Computed values

subsurface interstitial B under the Si-terminated CoSi2(111) surface, 2.0 B atoms/nm², most stable site up to 2.58 Å deep | rev-vdW-DF2 (remark: metastable, as a structure with a displaced host atom lies over 1 eV lower) | height of B above the clean surface's top atoms: -1.90 Å | distance from B to the nearest Si: 1.90 Å | distance from B to the nearest Co: 2.02 Å | Bader charge of B: -0.84 e
substitutional B at the W site 5.1 Å below the Si-terminated (112) surface of tetragonal WSi₂, off-site relaxation of B | rev-vdW-DF2 | height of B above the clean surface's top atoms: -5.32 Å | displacement of B from the lattice site: 1.28 Å | distance from B to the nearest Si: 2.00 Å | distance from B to the nearest W: 2.25 Å | Bader charge of B: -1.32 e | largest displacement of a host atom: 0.26 Å
B in place of one Mo atom 2.3 Å below the stepped Mo(321) surface, B relaxes off the site | rev-vdW-DF2 | height of B above the clean surface's top atoms: -3.14 Å | displacement of B from the lattice site: 0.93 Å | distance from B to the nearest Mo: 2.13 Å | Bader charge of B: -0.75 e | largest displacement of a host atom: 1.17 Å